Computed values

formula	system	theory	remark	quadrupole coupling constant C_Q of ¹¹⁵In [MHz]
a-InGaZnO$_{4}$ cooled at a rate of 3 × 10¹² K/s	In atom (bonded to 5 O at 2.06 to 2.51 Å), melt-quench model no. 3, without defects	HSE06 on r2SCAN geometries	such values missed their lab check, which had only other elements; a learned potential made the glass	183